DFT results

We ran N12 on PtSn₄ [Ccce] and found that its energy of formation is -0.39 eV/atom.